vanadium(IV) carbide [Fm-3m, #225], in tension along [100], other stresses relaxed by r²SCAN (remark: this method missed its lab check; in r2SCAN an instability sets in before the peak) -> ideal tensile strength (first maximum of the true stress) 39.6 GPa, ideal strength normalized by Young's modulus 0.065